Computed values

Formula  Symmetry  Case  Theory  Remark  Formation enthalpy [eV/atom]  measured
intermetallic RuNiCu  #156  -  PET-OMat-S (machine-learned potential)  -  0.17  -
intermetallic NbAg  #51  -  PBE+rVV10L  doubtful: it includes the strain energy of another functional's geometry  0.26  -
rhombohedral NaNbO3  #161  -  WC  doubtful: it includes the strain energy of another functional's geometry  -2.58  NaNbO3 (orthorhombic, Pbcm): formation enthalpy -1287 kJ/mol (298 K)
lanthanum yttrium oxide La5YO9  #146  -  GGA-PBEsol  doubtful: it includes the strain energy of another functional's geometry  -3.49  -
NiCu  P-6m2  -  PW91  -  0.03  -
ReSSe  -  free-standing 2D crystal  GGA-PBE  -  -0.31  -
Ti2V2Si3Ni  Pm  -  PET-OMat-S (machine-learned potential)  -  -0.52  -
As4NI  P3m1  -  LDA  -  0.22  -